{"formula": "the gas-phase reaction Zn(vinyl)Cl → ZnCl + vinyl", "xc": "PBE0-D3(BJ)", "reactant Zn-C distance to the leaving group [angstrom]": 1.896, "total Wiberg-Mayer bond index to the leaving ligand": 0.62, "compliance-based force constant of the bond that breaks [N/m]": 257, "sum of Bader atomic charges over the leaving ligand in the reactant [e]": -0.35, "D_e (frozen fragment geometries) [kJ/mol]": 360}
{"formula": "gas-phase reaction Zn(tBu)2 → Zn(tBu) + tBu", "xc": "PBE0-D3(BJ)", "reactant Zn-C distance to the leaving group [angstrom]": 1.967, "total Wiberg-Mayer bond index to the leaving ligand": 0.50, "compliance-based force constant of the bond that breaks [N/m]": 196, "sum of Bader atomic charges over the leaving ligand in the reactant [e]": -0.39, "D_e (frozen fragment geometries) [kJ/mol]": 270}
{"formula": "the gas-phase reaction Zn(dmp)2 → Zn(dmp) + dmp", "case": "dmp: 3-dimethylaminopropyl", "xc": "PBE0-D3(BJ)", "reactant Zn-C distance to the leaving group [angstrom]": 1.984, "reactant Zn-N distance to the leaving group [angstrom]": 2.370, "total Wiberg-Mayer bond index to the leaving ligand": 0.56, "sum of Bader atomic charges over the leaving ligand in the reactant [e]": -0.44, "D_e (frozen fragment geometries) [kJ/mol]": 370}